Q: What does B3LYP-D4/C-PCM give for the second intermediate in the aqueous oxidation of the Ge-Sn bond of GeF3-SnH3 (a cluster model of GeSn) by H2O2 (3 further explicit waters, etchant at 1 mol/L, multistep oxidation; at this point: adduct)?
A: The Ge–Sn distance to the leaving group is 2.650 Å, the interatomic distance between Ge and O in the new bond is 2.212 Å and the angle subtended at the central atom by the added group and the leaving group is 90 °.

Task: estimate the PBE0-D3(BJ)//ωB97X-D3(BJ) result for the gas-phase dissociative electron attachment e⁻ + MnCp(OH) → Mn(OH)⁻ + Cp (remark: not checked against measurements).
Answer: reaction threshold energy from thermochemistry at 0 K 2.36 eV

Q: What does scalar-relativistic ωB97M-V give for an isolated neutral Si–Zn atom pair (lowest potential curve found, separated-atom asymptote set to zero) (remark: not checked against measurements)?
A: The pair interaction energy at an interatomic distance of 0.5 Å is 820.0 eV, the pair interaction energy at an interatomic distance of 0.6 Å is 480.3 eV, the pair interaction energy at an interatomic distance of 0.7 Å is 278.8 eV, the pair interaction energy at an interatomic distance of 0.8 Å is 162.0 eV, the pair interaction energy at an interatomic distance of 0.9 Å is 97.81 eV and the pair interaction energy at an interatomic distance of 1 Å is 61.76 eV.

Task: estimate the r2SCAN on r2SCAN+rVV10 geometries result for a freestanding ZrO$_2$ membrane with (001) faces and 6 cation layers, derived from the tetragonal P42/nmc polymorph (orientation given for a 3.6 × 3.6 × 5.2 Å bulk cell, each surface carrying 1 adsorbed NH$_3$ per 26 Å²) (remark: not checked against measurements; the film left that phase as it relaxed, and what it became depends on the search).
Answer: slab energy in excess of the bulk crystal and free NH$_3$ at 0 K, divided by the total area of both surfaces 0.762 J m-2, ΔE vs. bulk m-phase (P21/c) and free NH$_3$ at 0 K 284.7 meV per cation and reaction energy per NH$_3$ taken up by the bare film (negative if exothermic) -1.004 eV

Q: What does PBE0-D3(BJ)//ωB97X-D3(BJ) give for dissociative electron attachment to gas-phase HfF$_3$(OH) yielding F⁻ and HfF$_2$(OH) (remark: not checked against measurements)?
A: The reaction threshold energy from thermochemistry at 0 K is 3.55 eV.

Task: estimate the r²SCAN result for the phosphorus–vacancy complex (P$_\text{N}$–Vac$_\text{N}$) in hexagonal gallium(III) nitride (in the energetically most favorable arrangement on its migration route) (remark: a rival form or path lies close; a doubtful electronic state; not checked against measurements).
Answer: lowest eigenvalue of the elastic dipole tensor in charge state +1, with the Fermi level at the VBM (positive for lattice expansion) 12.4 eV, intermediate principal component of the defect elastic dipole in charge state +1, Fermi energy at the valence-band maximum, positive for a defect that expands the host 17.2 eV and largest principal elastic dipole component, q = +1, Fermi level referenced to and set at the VBM (positive sign for lattice dilation) 18.4 eV

Q: What does rev-vdW-DF2 on r2SCAN+rVV10 geometries give for single Nb atom on defective monolayer h-BN (free-standing, 4-atom vacancy: one B and its three first neighbours) (remark: the same calculation in r2SCAN+rVV10 missed its lab check)?
A: The binding energy at the most stable site, relative to the free atom (positive = bound) is 3.23 eV and the most favourable site energy, adatom on the perfect sheet taken as zero is -2.20 eV.

Q: What does r2SCAN+rVV10//rev-vdW-DF2 give for the surface reaction BH$_3$_ads → BH$_2$_ads + H_ads on single-crystal Mo(110) (remark: the same calculation in rev-vdW-DF2 missed its lab check)?
A: The reaction barrier measured from the adsorbed reactant is 0.36 eV and the apparent activation energy relative to the gas-phase reactant is -2.82 eV.

Task: estimate the RPBE on rescaled rev-vdW-DF2 geometries result for W_Si in IrSi(011) (Si termination, depth 2.7 Å) (unit cell with b < a < c) (remark: the same calculation in rev-vdW-DF2 missed its lab check on pure metals; a whole plane shifted sideways, so it may depend on the slab's size).
Answer: E$_{sub}$ (W replacing Si, solid W and Si as references) 1.86 eV

Task: estimate the rev-vdW-DF2 result for CHC adsorbed on (100)-oriented CoSi with Co/Si termination after predeposition of 12.8 Si atoms/nm² (slab area 1.17 × 10⁻¹⁴ cm² per cell) (remark: this method missed its lab check on clean surfaces).
Answer: formation energy referenced to gas-phase CH$_4$ and H$_2$ 3.23 eV and adsorption energy relative to that on the clean surface (positive = destabilized) -0.03 eV

Task: estimate the GGA-PBEsol result for the band of the in-plane vibration of H bonded to three Ru (the higher in wavenumber of 2 such; 6 modes per cell) on Ru(0001), with a full layer of H in fcc hollows (computational cell 1.0 nm² in area) (remark: not checked against measurements).
Answer: infrared intensity I$_⊥$ (per cell, field perpendicular to the surface plane) 0.0 km/mol

Task: estimate the HSE06 on r2SCAN geometries result for an H that isn't a hydroxyl's at an O vacancy holding one H (charge 0; with one electron trapped on metals) in amorphous In-Ga-Zn oxide (In:Ga:Zn = 1:3:2) (remark: not checked against measurements; a learned potential made the glass; such forms are almost never the stable ones; some sites may ionize in a larger cell).
Answer: isotropic part of the hydrogen-1 hyperfine tensor averaged over 18 sites 71 MHz, isotropic part of the hydrogen-1 hyperfine tensor (lowest of 18 sites) 1 MHz, isotropic ¹H HFCC (max. of 18 sites) 220 MHz, variability (1 SD) of the Fermi contact term of the ¹H hyperfine interaction across 18 sites 69 MHz, isotropic ¹H hyperfine coupling (mean over the 3 sites where it's bonded to 1 Ga) 49 MHz and isotropic ¹H hyperfine coupling (mean over the 5 sites where it's bonded to 2 Ga) 44 MHz